Calculated properties

Calculations on strontium dioxide (Pnma, #62) (+1.6% biaxial strain in the (001) plane, other dimensions held) with DFT (PBEsol) yield a median of the energy distribution of optical transitions of 9.487 eV, an energy difference ΔE with respect to the unstrained lattice of 3.973 meV atom⁻¹ and an average in-plane normal stress (+ tensile, − compressive) of 2.498 GPa.